Task: estimate the HSE06 ΔSCF on r2SCAN+rVV10 geometries result for an Al atom (in C3H10AlN2O; bonded to O and N, and to 3 N of the surface) of the adsorbed product of the step N-AlMe(OiPr)* + N2H4 → N-Al(OiPr)(NHNH2)* + CH4 (earlier: AlMe2(OiPr) monomer binds at N-H and loses Me as CH4) on AlN(10-10) with one NH2 on each surface Al atom and one H on each surface N atom (surface coverage 1.08 nm⁻²) (remark: not checked against measurements; the product may have lower forms).
Answer: Al 2p3/2 core-level shift relative to Al bonded to O and 2 C in gas-phase AlMe2(OiPr) -1.82 eV